Calculated properties

rev-vdW-DF2 gives ordered GeS$_{0.125}$Se$_{0.875}$ [Pm, no. 6] (+1.2% shear strain between [010] and [100]) an average nearest-neighbor distance of 2.566 Å, a shortest S–X distance (X in the first shell) of 2.442 Å and a longest S–X distance (X = first-shell neighbor) of 2.514 Å.

DFT-PBEsol predicts that ordered CdS$_{0.2}$Se$_{0.4}$Te$_{0.4}$ [Imm2, no. 44] has an average volume per atom of 23.7 Å³ per atom.

GW (G0W0@PBE) predicts that HfO$_2$ [Pca2$_1$, no. 29] (+1% uniaxial strain along [100]) has a calculated direct band gap of 6.223 eV. Experimentally, unstrained HfO2 (phase not stated) has a smallest direct gap of 5.9 eV.

DFT-PBEsol predicts that P$_2$O$_3$ [P4$_2$/mcm, no. 132] has a calculated VBM–CBM gap of 0.00 eV.

HSE06@PBE predicts that Li4AsH [I41/a] (-1.5% uniaxial strain along [001]) has a calculated direct band gap of 2.070 eV.

DFT-PBE predicts that CoFeB [Ima2, no. 46] (-3% biaxial strain in the (001) plane, other dimensions held) has an average nearest-neighbor distance of 2.092 Å, a shortest Fe–X distance (X in the first shell) of 2.118 Å and a longest Fe–X distance (X = first-shell neighbor) of 2.669 Å.

DFT-PBEsol predicts that C15 HfV2 [Fd-3m] has a N(E) within ~0.2 eV of E$_F$ of 2.194 states/eV per atom.

DFT-PBE predicts that ordered Ga$_{0.25}$Al$_{0.75}$N [P$\bar{4}$3m, no. 215] has a harmonic average of the effective mass of holes over crystal directions of 0.630 m0.